DFT results

A 2D slab of nickel(II) oxide was studied in DFT-PBE, where its mean distance to the nearest neighbour equals 1.915 Å, its height between the outermost atoms equals 0.001 Å, its lattice constant a equals 2.709 Å and its mean distance from the Ni site to its 4 nearest neighbours equals 1.915 Å. WAs in I41md was studied in PET-MAD-S 1.6 (machine-learned potential), where its lowest optical phonon at the zone centre (negative if imaginary) equals 86.54 cm⁻¹. Mo2SSe2Te in #156 was studied in PBE+D3(BJ), where its mean electron effective mass equals 0.59 m_e. Within hybrid DFT (HSE06), MgCdS2 in P3m1 (at 4 GPa) is found to have a calculated smallest direct gap of 3.404 eV. BiPtLu in #215 was studied in DFT-PBEsol, where its energy relative to the F-43m order equals 251.0 meV/atom. Within TPSS, Ti3ScC4 in #65 is found to have a density of states within about 0.2 eV of the Fermi level of 0.270 states/eV per atom. Ag2MnSnS4 in I-42m (+2% biaxial strain in the (001) plane) was studied in DFT-PBEsol, where its net magnetic moment equals 0.6 μB/atom. CuGaSSe in Pmm2 (+1% biaxial strain in the (001) plane) was studied in DFT-PBE, where its energy relative to the unstrained cell equals 1.037 meV/atom and its mean in-plane stress, positive in tension equals 0.822 GPa. B1 zirconium carbide was studied in DFT-PBE, where its density of states within about 0.2 eV of the Fermi level equals 0.154 states/eV per atom, its mean Fermi velocity equals 5.577 10⁵ m/s, its shear modulus (Hill average) equals 162.5 GPa, its Young's modulus (Hill average) equals 392.2 GPa, its elastic constant C11 equals 461.5 GPa and its elastic constant C12 equals 103.8 GPa. In the lab, it shows a shear modulus of 165 GPa (NaCl type), a Young's modulus of 414 GPa (cubic), a C11 of 472 GPa (cubic, single crystal, 298 K) and a C12 of 99 GPa (rock salt, single crystal). wurtzite boron phosphide in #186 was studied in DFT (LDA), where its shear modulus (Hill average) equals 169.1 GPa, its Young's modulus (Hill average) equals 384.8 GPa, its elastic constant C11 equals 428.1 GPa, its elastic constant C12 equals 66.89 GPa and its elastic constant C13 equals 30.34 GPa. When BP (F-43m) is measured, the shear modulus is 136 GPa and the Young's modulus is 324 GPa. chalcopyrite magnesium silicon phosphide (-1.5% biaxial strain in the (001) plane) was studied in PBE+D3, where its hole mass (harmonic mean over directions) equals 0.337 m_e. CaRb2H4 in #139 (-1% biaxial strain in the (110) plane) was studied in HSE06@PBE, where its calculated smallest direct gap equals 4.469 eV. Al2CaSrO6 in #123 (+1.5% uniaxial strain along [001]) was studied in DFT (r2SCAN), where its calculated band gap equals 0.0 eV. Within DFT-PBEsol, monoclinic dicopper tin trisulfide (+2% biaxial strain in the (001) plane) is found to have a longest distance from Cu to its first shell of neighbours of 2.325 Å and a strain normal to the (001) plane of -1.571 %. Na4Br3Cl in #221 was studied in HSEsol, where its calculated band gap equals 5.4 eV. CoPtSi in #216 was studied in DFT (r2SCAN) (remark: without LO-TO splitting), where its highest zone-center phonon frequency equals 388 cm-1. Within DFT-PBE, RuMo in #187 is found to have a volume of 15 Å³/atom. Within PBE+D3(BJ), Mg2AgAu in #225 is found to have a density of states within about 0.2 eV of the Fermi level of 0.269 states/eV per atom and a mean Fermi velocity of 12.68 10⁵ m/s. ZrPtNi2Si4 in Pm was studied in DFT-PBEsol, where its density of states within about 0.2 eV of the Fermi level equals 0.396 states/eV per atom. Within WC, SnPb3O in #221 (remark: doubtful) is found to have a density of states within about 0.2 eV of the Fermi level of 0.210 states/eV per atom. SnGe2Sb2Te6 in #160 was studied in MACE-MPA-0 (machine-learned potential) (remark: doubtful: it includes the strain energy of another functional's geometry), where its formation energy equals -0.1 eV/atom. Within GW (G0W0 from PBEsol), LT-PtTiGe (-0.8% biaxial strain in the (001) plane) is found to have a calculated band gap of 1.2 eV. Within Tersoff (force field), GeSi7 in #215 (-3.6% biaxial strain in the (001) plane) (remark: without LO-TO splitting) is found to have a highest zone-center phonon frequency of 555 cm-1. Within PET-OMat-S+D3(BJ) (machine-learned potential), NbTaN2 in #5 (remark: without LO-TO splitting) is found to have a highest zone-center phonon frequency of 596 cm-1.